Computed values

Formula, Symmetry, System, Functional, Result
MgGa2SnAs4, I-42m, -, r2SCAN+rVV10, rms displacement along one axis at 298 K (Mg) 0.112 Å; rms displacement along one axis at 298 K (Ga) 0.102 Å; rms displacement along one axis at 298 K (Sn) 0.097 Å; rms displacement along one axis at 298 K (As) 0.096 Å
MoPt3, P4/mmm, -, r²SCAN, field gradient Vzz (Mo) -0.06 ×10²¹ V/m²; quadrupole coupling size (Mo) 0.032 MHz; highest NQR line (Mo) 0.010 MHz
zinc-blende GeSi, F-43m, Ag on Ge's site, r2SCAN with HSE06 band edges, transition level above valence band (-1/-2) 1.00 eV; transition level below conduction band (-1/-2) 0.10 eV
Cu2As2O7, "C2/c, monoclinic", 300 K, r²SCAN, lattice thermal conductivity 2.4 W/(m K); isotopically pure lattice thermal conductivity 2.4 W/(m K); lattice thermal conductivity in 100 nm grains 2.0 W/(m K); lattice thermal diffusivity 0.99 mm²/s; heat capacity weighted anharmonic linewidth percent of frequency 4.0